Calculated properties

Nb$_2$N (space group P$\bar{3}$1m), vacancy-mediated migration of Rh, occupying the Nb lattice site, associated with a missing Nb atom; PBEsol on r2SCAN geometries (remark: the same calculation in r2SCAN missed its lab check); activation energy of diffusion at a fixed vacancy concentration 2.53 eV
TiAlN$_2$ (space group I4$_1$/amd), C bound to the Al vacancy, 1 N around C, host N atoms off their lattice positions, vacancy creation counted, CH$_4$ precursor with H$_2$ by-product, pure Al reference; RPBE on rescaled r2SCAN geometries (remark: not checked against measurements; a site further from the vacancy may bind it more); energy of solution ΔE$_{sol}$ (ZPE not included) 6.65 eV; ZPE-corrected solution energy (ZPE from r2SCAN) 6.14 eV